DFT results

InGaSeTe in R3m, no. 160, atomically thin sheet, 3-layer-thick film / PET-OMat-S+D3(BJ) (machine-learned potential) / cleavage energy E_cl 0.31 J/m^2
Cd₂ZnS₃(100) slab in C2, no. 5, 6.0 Å thick / GGA-PBE (remark: doubtful: it includes the strain energy of another functional's geometry) / surface energy γ 0.46 J/m^2
hexagonal GaP(112̄0) slab, 5.7 Å thick / HSE06@PBE / ionisation energy 6.11 eV [lab value: GaP (F-43m): ionisation energy 6.05 eV]
Ga₃Al₂P₄As in Imm2, no. 44, neutral V_Ga (next to 2 As and 2 P), 30-site supercell / LDA (remark: doubtful) / total spin moment m_s of the cell 0.371 Bohr magnetons / maximum site-projected spin moment 0.037 Bohr magnetons
rhombohedral Al₄C₃(112̄0) slab, 6.7 Å thick / GGA-PBEsol / ionisation energy 4.79 eV
SnGe₃SSe₃ in R3m, no. 160, neutral V_Sn, 32-site supercell / r²SCAN / mean outward displacement of first-shell atoms from the defect site 0.004 angstrom / maximum change in position of a host atom 0.737 angstrom
TiIrO₃ in R3c, no. 161 / revPBE / atomic volume 11.1 Å³ per atom
RhCo(112̄0) slab in P6̄m2, no. 187, 3.9 Å thick / GGA-PBEsol / work function 4.56 eV
orthorhombic BaI₂(001) slab, 5.3 Å thick / GGA-PBEsol / ionisation energy 6.79 eV
YScN₂(110) slab in P4/mmm, no. 123, 7.1 Å thick / r²SCAN+rVV10 (remark: doubtful: it includes the strain energy of another functional's geometry) / surface energy γ 1.32 J/m^2
ReSTe in P6₃mc, no. 186, atomically thin sheet, 1-layer slab / MS2 (remark: doubtful: it includes the strain energy of another functional's geometry) / enthalpy of formation -0.02 eV per atom
Ga8AlInAs10 in P-4 / PBE+D3(BJ) (remark: doubtful: it includes the strain energy of another functional's geometry) / excess enthalpy over a mechanical mixture of I4̄ Ga₄AlAs₅ and I4̄ Ga₄InAs₅ 2.429 meV/atom
Ga₃Al₃As₃SbP₂ in P31m, no. 157, Sn_Ga, 1-in-9 replacement / r²SCAN (remark: doubtful) / ΔE_sub 1.60 eV
SnC in P6₃mc, no. 186 / SevenNet-0 (machine-learned potential) / enthalpy of formation 0.74 eV per atom
NiCo₂Si₆ in Immm, no. 71 / GGA-PBEsol / average DOS within approximately ±0.2 eV of the Fermi level 0.212 states/eV per atom
Li2GaPTe in P4/mmm, Si substituting for Ga, 12.5% Si / GGA-PBE / lattice parameter a 3.623 angstrom / unit cell dimension c 7.750 angstrom / average distance from the impurity site to the 4 nearest atoms 2.410 angstrom / change in average atomic volume -0.652 %
Sr₂CuO₂I₂ in I4/mmm, no. 139, atomically thin sheet, 1-layer slab / LDA / work function 6.33 eV
HfSn₂S₅Se in Cm, no. 8 / rev-vdW-DF2 / electron effective mass m* 0.71 mₑ
ScAlN2 in R-3m, (10-10) surface, 4.4 Å film / HSE / computed E_g 1.02 eV
CaCl₂(110) slab in Fm3̄m, no. 225, 11.7 Å thick / rev-vdW-DF2 / surface energy γ 0.43 J/m^2
WMoS2Se2 in Cm / PBE+D3(BJ) / enthalpy of formation -0.81 eV per atom
L10 CuNi(110) slab in P4/mmm, no. 123, 15.7 Å thick / GGA-PBE (remark: doubtful: it includes the strain energy of another functional's geometry) / surface energy γ 1.89 J/m^2
Zr₂Si(101) slab in I4/mcm, no. 140, 8.2 Å thick / AM05 / work function 2.86 eV
SiGe(100) slab in I4̄m2, no. 119, 7.8 Å slab, dangling bonds saturated with H / r²SCAN / computed direct gap E_g,dir 1.351 eV
Ga5PAs2Sb2 in R3m, (11-20) surface, 4.1 Å film / LAK / electron affinity χ 3.61 eV
Li₂AgSn in F4̄3m, no. 216, Mg_Ag, 1-in-8 replacement / SevenNet-l3i5 (machine-learned potential) / ΔE_sub 0.05 eV
Cs₂O in R3̄m, no. 166, neutral V_Cs, O-rich limit, 36-atom supercell / WC (remark: doubtful: it includes the strain energy of another functional's geometry) / E_form 0.51 eV
Cu2Sb-type MnAlGe(100) slab, 5.8 Å thick / GGA-PBEsol / net spin moment 0.77 μB per atom
LiAgCl₂(112̄0) slab in R3m, no. 160, 8.0 Å thick / LDA (remark: doubtful: it includes the strain energy of another functional's geometry) / surface energy γ 0.22 J/m^2
fcc Cu(110) slab, 13.9 Å thick / PET-OMAD-S (machine-learned potential) / surface energy γ 1.96 J/m^2 [lab value: Cu (Fm-3m): mean surface energy 1.78 J/m²]
AgAlS₂(112̄0) slab in P3m1, no. 156, 15.7 Å thick / GGA-PBE / electron affinity χ 4.27 eV
W₂Ti₂C₃Si in P3̄m1, no. 164, Nb_W (3-fold site), Nb doping level: 25% / TPSS / average DOS within approximately ±0.4 eV of the Fermi level 0.380 states/eV per atom